First-principles data

* 4H-SiC (P63mc, no. 186), N atom occupying a C lattice site paired with Si on the C site, 4H polytype, charge 0, spin 1/2, on the hexagonal site of C and the quasi-cubic site of C, about Cs symmetry, nucleus: C with 4 Si at 1.88 to 1.89 Å, 5.26 Å from the atom with the most spin: DD-PBE0 on HSE06 geometries (remark: this charge is never the stable one) isotropic ¹³C hyperfine coupling a 19.2 MHz, axial ¹³C hyperfine coupling b (A∥ = a + 2b) 0.15 MHz, net spin on the atom (in its Voronoi cell) 0.004 electrons
* C (Fd-3m, no. 227), substitutional W dopant, charge +1, spin 1/2, about D2d symmetry, nucleus: C with 4 C at 1.54 to 1.56 Å, 2.96 Å from the atom with the most spin, mean of 8 alike: r2SCAN on HSE06 geometries (remark: in a test radical the isotropic part was over 25% off the all-electron value) isotropic ¹³C hyperfine coupling a 1.20 MHz, axial ¹³C hyperfine coupling b (A∥ = a + 2b) 0.72 MHz